## rhombohedral Ir1 Rh1 Se3 (R-3, No. 148)
r²SCAN+rVV10 results
G: 70 GPa
Young's modulus: 181 GPa

## laurite (RuS2)
HSE results
computed energy gap: 1.73 eV
experimental value: band gap 1.4 eV (laurite, approximate value)

## BePdSe2 (P42/mmc)
HSE results
computed energy gap: 1.14 eV

## trigonal Na1 O6 Ta1 W1 (P3, No. 143)
r²SCANh results
computed energy gap: 5.17 eV

## Sm7ScMo6O30 (R-3)
r²SCAN+U results
formation enthalpy: -2.92 eV atom⁻¹

## rhombohedral Ga1 Na4 O4 V1 (R-3m, No. 166)
r²SCAN results
density: 3.37 g/cc
E_hull (compound itself excluded from the hull): 221 meV/atom
E_coh: 4.01 eV atom⁻¹
density of states at the Fermi energy: 0.20 per eV per atom

## HfTiO4 (I41/a)
HSE results
computed lowest direct bandgap: 5.12 eV

## CaB2O4 (P63)
r²SCAN results
net spin moment: 0.00 μ_B/atom